Computed values

formula; symmetry; system; functional; remark; result
Na2ZnPH; P21/m; -; hybrid DFT (HSE06); -; heat of formation -0.38 eV per atom
Cs2Rb2Ag2PAs; Pm, #6; -; DFT-PBEsol; -; "harmonic average of the effective mass of holes over crystal directions 1.310 m0; formation energy referenced to the Amm2 phases of Cs4Ag2PAs and Rb4Ag2PAs 2.235 meV per atom"
V5W2Cr; I4/mmm, #139; -; MACE-MPA-0 (machine-learned potential); -; bulk elastic modulus 250 GPa
Zr6IrSn2; P-62m, #189; Sb dopant on a Sn site, 1-in-6 replacement; r2SCAN+SOC; -; mean density of states in a window of roughly ±0.4 eV centred on EF 0.904 states/eV per atom
Ag2CuSiS4; I-4, #82; -; DFT (LDA); -; mean density of states in a window of roughly ±0.4 eV centred on EF 0.530 states/eV per atom
ThAu2Si2; I4/mmm, #139; (100) surface, 6.5 Å thick film; MS0; -; workfunction 4.41 eV
Cd3Zn3S4Se2; C2; (100) surface, 18.1 Å film; EV93; -; CBM depth below vacuum 3.50 eV
Tl2Cr2PbO8; R-3m, #166; Co dopant on a Cr site, 1-in-4 replacement; r2SCAN+rVV10; -; "calculated maximum gap around the Fermi energy 0.472 eV; calculated E_LUMO − E_HOMO 0.000 eV"
Mg2Eu; P63/mmc; (10-10) surface, 5.4 Å film; DFT-PBEsol; -; E_surf 0.72 J/m^2
Y2SnC; P6_3/mmc, #194; -; PET-OMAD-S (machine-learned potential); -; heat of formation -0.59 eV per atom
AgCrP2S6; P2/c, #13; isolated sheet, 1-layer; DFT (r2SCAN); not the ground state; magnetization M 0.30 μB/atom
Ag4Al3; Immm, #71; (100) surface, 6.1 Å thick film; hybrid DFT (HSE06); -; calculated band-gap energy 0.00 eV
Fe2Pt5Ni3; C2/m, #12; -; PET-OMat-S (machine-learned potential); -; heat of formation -0.20 eV per atom
HfTiMoNi; P4mm, #99; (110) surface, 9.0 Å thick film; HISS+SOC; -; workfunction 4.07 eV
W3Mo2S6Se4; Cm, #8; isolated sheet, 2L; rVV10; -; calculated Eg^dir 1.470 eV
ScRuIn; P-62m, #189; (10-10) surface, 4.4 Å thick film; MS1; -; mean density of states in a window of roughly ±0.2 eV centred on EF 0.646 states/eV per atom
Ag7Cu3; P4/mmm, #123; (110) surface, 4.0 Å thick film; r2SCAN+rVV10; doubtful: it includes the strain energy of another functional's geometry; E_surf 1.39 J/m^2
CaIrFeGe2; I-4m2; Cu substituting for Fe, 1 in 5; DFT-PBEsol; -; energy of substitution -0.10 eV
ordered Zr0.5Ti1.5N; Amm2, #38; (010) surface, 6.9 Å thick film; MS1; -; mean density of states in a window of roughly ±0.2 eV centred on EF 0.693 states/eV per atom
Hf6RuAl2; P-62m, #189; neutral Al vacancy defect, periodic cell with 27 atoms; vdW-DF3-opt2; -; mean density of states in a window of roughly ±0.4 eV centred on EF 1.034 states/eV per atom
Cs2Rb2OAt2; I4/mmm, #139; (100) surface, 11.3 Å thick film; DFT (r2SCAN); -; ionization energy 2.91 eV
SrRh2O6; P-31m, #162; (11-20) surface, 5.2 Å thick film; r2SCAN+D3(BJ)-ATM; -; ionization energy 5.67 eV
Ni9Sn2Sb; I4/mmm; neutral Ni vacancy (site 3 of 4), 48-atom cell, from the pure elements; PET-OMat-S (machine-learned potential); -; formation energy E_f 0.52 eV
KCa2BiO5; Immm, #71; -; r2SCAN+D4; -; electron band mass 0.60 m0